Calculated properties

At the rVV10 level, monoclinic NbTiSe4 (space group P2/m) (+2% biaxial strain in the (001) plane, other dimensions held) shows a density of states N(E) averaged over approximately E_F ± 0.2 eV of 0.594 states/eV per atom, an energy relative to the unstrained structure of 7.696 meV per atom and an average in-plane stress (σ_xx + σ_yy)/2 (tensile > 0) of 2.559 GPa.